Simulation summary

ScAcTeO6 (11-20) (P312), 10.7 Å slab by EV93 => EA 3.28 eV
W2VSi6 (001) (C222), 19.3 Å slab by optB88-vdW => DOS near E_F (about ±0.2 eV) 0.406 states/eV per atom
ZrO2 (C2/m), (010) surface, 10.4 Å film by HSE06 => mean NN distance 2.016 Å, film thickness t from the outermost nuclear positions 8.864 Å, shortest interatomic distance 1.938 Å
Cr2Ti4C3N3 (P3m1), neutral Ti antisite on the Cr site (TiCr) (next to 3 C and 3 N), 48-atom cell, μ_i = μ_i(pure element) by HSE06 (remark: doubtful: it includes the strain energy of another functional's geometry) => formation enthalpy -2.27 eV
Sn6Ru4Gd (I-42m), substitutional Sb on the Sn site (SbSn) (site 1 of 2), x_Sb = 8.33% by PBEsol => lattice constant a 6.818 Å, c lattice constant 9.784 Å, average nearest-neighbor distance at the 4-coordinate dopant site 2.608 Å, volume change per atom -0.142 %
C40 TaSi2 (P6_422), substitutional Au on the Ta site (AuTa), x_Au = 5.56% by HSE06 => DOS near E_F (about ±0.4 eV) 0.245 states/eV per atom
InZnLaMg (F-43m) by HSE06 => calculated gap between the highest occupied and lowest unoccupied levels 0.000 eV
BiInTl2Br6 (R3), substitutional Cl on the Br site (ClBr) (site 2 of 2), 1 in every 18 substituted by PBEsol => substitutional energy -0.21 eV
MnTa4 (110) (I4/m), 15.3 Å slab by PET-OMat-S (machine-learned potential) => surface energy σ 2.50 J/m²
Cu4MgCa2 (101) (I4/mcm), 15.0 Å slab by WC => calculated E_g 0.00 eV
Mg4Rh2PtAu (R-3m), (10-10) surface, 3.8 Å film by r²SCAN => mean NN distance 2.565 Å, film thickness t from the outermost nuclear positions 3.181 Å, shortest interatomic distance 2.481 Å
AlGa2Sr (Pnma) by r²SCAN+SOC => DOS near E_F (about ±0.4 eV) 0.288 states/eV per atom